| formula | symmetry | system | functional | remark | result |
|---|---|---|---|---|---|
| layered hexagonal (held flat) Al0.75Sc0.25N with Be on 12.5% of the cation sites and compensating vacancies on 4.17% of the N sites | - | stress-free, one quasi-random Al30Sc12Be6N46 cell | LDA | not checked against measurements | cell length a 3.350 angstrom; lattice parameter c 4.168 angstrom |
| the reaction CH2OH* → CHOH* + H* on Si-terminated Mo3Si(110) | - | - | harmonic transition-state theory on rev-vdW-DF2 | this method missed its lab check on barriers | log10 kf(200 °C) in s⁻¹ 4.7; log10 kf(300 °C) in s⁻¹ 6.2; log10 kf(400 °C) in s⁻¹ 7.3; log₁₀(k_−1/s⁻¹), reverse step, per site with θ = 1 for each reacting adsorbate, T = 300 °C 10.3 |
| elementary step SiH₃OCH(CH₂N(CH₃)₂)(CH₃)* → SiH₃* + dmap* over Ni(111) | - | dmap: 1-dimethylamino-2-propoxide | RPBE//rev-vdW-DF2 | not checked against measurements | ΔEr (each adsorbed species calculated separately) -0.54 eV |
| reaction RhCl₂Br(g) + e⁻ → RhCl₂⁺(g) + Br(g) + 2e⁻ | - | - | PBE0-D3(BJ)//ωB97X-D3(BJ) | not checked against measurements; a ground state's spin is unsure | thermochemical threshold at 0 K 11.58 eV |
| cubic Mo (molybdenum) | Im3̄m, cubic | randomly placed P atoms on Mo sites, defect-to-lattice-site ratio 12.0:100 | r2SCAN on PBEsol geometries | - | density of states at the Fermi level 0.57 states/(eV atom) |
| low-density non-crystalline InGaZnO₄ (mass density 5.24 g/cm³) | - | Ga atom (bonded to 4 O; 3.61 Å from the defect) at an O vacancy (charge 0; the missing O was bonded to 1 Ga and 2 Zn; nearest metals Zn at 1.4 Å, Zn at 1.6 Å, Ga at 1.6 Å, Zn at 3.5 Å and Ga at 3.6 Å) | r2SCAN | not checked against measurements; a learned potential made the glass; with the core hole its sign may differ | Ga 1s BE shift (initial state only) vs. mean Ga BE of the defect-free film -0.12 eV; Ga 1s binding energy shift without final-state effects, relative to the same atom in the absence of the defect 0.05 eV |
| one Ti atom on free-standing monolayer h-BN with a single B vacancy, at 6% biaxial tension | - | - | rev-vdW-DF2 on r2SCAN+rVV10 geometries | the same calculation in r2SCAN+rVV10 missed its lab check | binding energy at the most stable site, relative to the free atom (positive = bound) 12.44 eV; energy at the penetration transition state, referenced to the free atom -12.18 eV |
| polar orthorhombic (Pca21) Hf0.5Zr0.5O2 with Y on 12.5% of the cation sites and compensating vacancies on 3.12% of the O sites | - | stress-free, one quasi-random Hf14Zr14Y4O62 cell | r2SCAN | - | cell length a 5.273 angstrom; lattice parameter b 5.090 angstrom; lattice parameter c 5.140 angstrom |
| the transition state of the gas-phase ligand exchange TaBr5 + SiCl4 → TaBr4Cl + SiBrCl3 | - | singlet path | ωB97X-D3(BJ) | - | length of the forming Si–Br bond 2.47 angstrom; Mayer bond order of the forming Si-Br bond 0.71 |
| α-cristobalite SiO2(101) with 4.9 single silanols per nm² | - | etch step (*O)2(*S)SiF + H(g) → (*O)(*S)SiF• + *OH (H• breaking the Si-O back bond, from the O side; S in place of one of the site's O neighbours), 1.63 nm² cell | r2SCAN+rVV10 | - | ΔE_ZPE for the barrier measured from the adsorbed state 0.03 eV; zero-point contribution to the energy of the transition state above the separated reactants 0.05 eV; ΔZPE of adsorption before reaction 0.03 eV; ΔZPE of reaction (separated reactants → product) 0.24 eV |
| gaseous ZrCl3 | - | - | ωB97X-D3(BJ) | - | μ 0.01 D |
| beta-silicon nitride | P6₃/m, hexagonal | point defect Os_Si, total magnetization (μB): 0 for q = -2, 1 for q = -3 | HISS | one charge is never the lowest (negative U); the spin is unsure; such barriers missed their lab check, and real ones can be far lower | non-radiative electron-capture barrier by Marcus theory, starting from charge state -2 0.14 eV |
| one F atom replacing one O atom in amorphous In-Ga-Zn oxide (In:Ga:Zn atomic ratio 5:1:6) | - | replacing O that was bonded to In at 1.99, 2.19, 2.20 and 2.24 Å, Fermi energy at the conduction band edge, with respect to ½F₂ and ½O₂ | DD-PBE0 | a learned potential made the glass; not checked against measurements; one site in one model | defect formation energy E^f[X^q] for q = +1 -0.44 eV; defect formation energy E^f[X^q] for q = -1 -0.03 eV |
| pristine (001) facet of C54-type TiSi₂ | - | C atom (bonded to O and 2 C) of intact adsorbed hexafluoroacetylacetone (enol), 0.64 nm⁻² coverage | r2SCAN ΔSCF on r2SCAN+rVV10 geometries | its lab check passed, but had no case like this; the thin slab distorts; the surface is metastable, as it has a lower form | BE(C 1s) relative to the Fermi edge with single-line experimental calibration 286.42 eV |
| anatase TiO2 with 2 In for Ti and 1 O vacancy in 12 formula units | - | lowest arrangement found, stress-free, space group P1, the ideal anatase cell's axes a ≤ b, single domain at 0 K and fixed strain | r2SCAN+rVV10 with PBEsol's Born charges and ε∞ | this method missed its lab check | average static dielectric constant 34.9; static εr (E ∥ a) 39.0; static εr along b 44.3; static dielectric tensor component εcc 21.4 |
| tetragonal In₂Sr₄N | I4₁/amd, tetragonal | relaxed using the r2SCAN functional | LAK + Boltzmann transport with a constant mean free path | the same calculation in r2SCAN missed its lab check; so anisotropic that a polycrystal's value can lie far from the mean | weak-field ordinary Hall coefficient at 295 K with the magnetic field along the a axis 19.8 ×10⁻¹⁰ m³/C; ordinary Hall coefficient R0 in the low-field limit (T = 295 K, H ∥ c, negative for electrons) 7.67 ×10⁻¹⁰ m³/C; ordinary Hall coefficient R0 in the weak-field limit at 295 K, averaged over directions (negative for electron-like carriers) 15.8 ×10⁻¹⁰ m³/C |